[one-shot HSE06 on r2SCAN+rVV10 orbitals and geometries] T-phase (P42/nmc) ZrO2 (101) film with 5 layers of metal ions and vacuum on both sides, 2 O removed from each face of the 45 Å² slab cell with 2 F added for each one, indexed using cell edges of 3.6, 3.6 and 5.2 Å (remark: this method missed its lab check; the k-mesh can miss a band edge): ionization energy from the bulk VBM averaged over both surfaces = 9.82 eV
[HSE06 on r2SCAN+rVV10 geometries] vacuum-separated HfO2 (100) slab containing 8 cation planes and constructed from the non-centrosymmetric orthorhombic structure (space group Pca2_1), bulk polarization along c, pristine surfaces (remark: not checked against measurements; the k-mesh can miss a band edge): IP (average of both sides) = 8.39 eV, EA (average of both surfaces) = 2.98 eV, calculated bandgap energy (counting any surface states) = 5.41 eV
[one-shot HSE06 on r2SCAN+rVV10 orbitals and geometries] vacuum-separated Hf0.5Zr0.5O2 (011) slab containing 6 cation planes and constructed from the non-centrosymmetric orthorhombic structure (space group Pca2_1), 3 H2O adsorbed per side and 1 H⁺ moved to the negative side from the positive side for every 37 Å², alternately stacked Hf and Zr planes, polar direction parallel to c (remark: not checked against measurements; some molecules are loosely bound and turn easily; sensitive to the arrangement of H; the k-mesh can miss a band edge): surface ionization energy at the positive end of the polarization = 7.26 eV, E_vac − E_VBM at the negative polar surface = 7.56 eV, electron affinity of the positive polar surface = 1.28 eV, electron affinity (negative polarization face) = 1.58 eV, calculated bandgap energy (counting any surface states) = 5.98 eV